DFT results

[r²SCAN] NiCu5 (#12) (remark: doubtful: it includes the strain energy of another functional's geometry): enthalpy of formation = 0.0 eV atom⁻¹